Calculated properties

HSE06 predicts that chalcopyrite CdGeAs₂ has a formation energy from the elements of -0.14 eV atom⁻¹. Measurements on CdGeAs2 (I-42d) find a formation enthalpy of -64.8 kJ/mol.